{"compound": "Ag diffusion along the Σ11 [11̄0] symmetric tilt boundary with a (113) boundary plane in fcc Ir", "method": "r2SCAN meta-GGA", "remark": "this method missed its lab check", "energy difference between substitutional Ag and the most stable state of Ag there [eV]": 0.00, "substitutional silver–iridium vacancy pair energy relative to the most stable silver state there [eV]": 1.02}
{"compound": "Ag diffusion along the fcc Rh Σ3[11̄0](112) STGB", "method": "RPBE", "remark": "the same calculation in r2SCAN missed its lab check", "energy difference between substitutional Ag and the most stable state of Ag there [eV]": 0.00, "substitutional silver–rhodium vacancy pair energy relative to the most stable silver state there [eV]": 1.05, "energy penalty for Ag as an interstitial or interstitialcy relative to its most stable state there [eV]": 2.48}